Simulation summary

| formula | system | functional | remark | vertical emission energy for radiative electron capture at charge state 0 [eV] | E_abs for electron photoemission to the conduction band from q = -1 (vertical) [eV] |
|---|---|---|---|---|---|
| monoclinic HfO₂ | substitutional Re on the Hf site (ReHf), net spin 3 μB at charge 0 and 2 μB at charge -1 | HISS | such values missed their lab check | 0.42 | 2.25 |